DFT results

compound, space group, case, theory, remark, result
Sc4SbS4, I4/m, -, DFT (r2SCAN), -, calculated band gap 0.00 eV
TiSe, P6_3/mmc, -, hybrid DFT (HSE06), -, lowest optical phonon at the zone centre (negative if imaginary) 177.0 cm⁻¹
Pd2Cu3In3, P-62m, -, hybrid DFT (HSE06), -, calculated band gap 0.00 eV
YZrN2, P4/mmm, -, DFT (LDA), -, density of states within about 0.2 eV of the Fermi level 0.216 states/eV per atom; mean Fermi velocity 8.964 10⁵ m/s
ZnHgS2, Pmn2_1, -, hybrid DFT (HSE06), without LO-TO splitting, highest zone-center phonon 328 cm-1
LaNi2SbAs, Cmcm, -, hybrid DFT (HSE06), -, calculated band gap 0.00 eV
Y3Zr3Sb2As4, P-1, -, hybrid DFT (HSE06), -, calculated band gap 0.00 eV
W2GaC, R3m, +1.2% (0001) biaxial strain, DFT (PBEsol), without LO-TO splitting, highest zone-center phonon 664 cm-1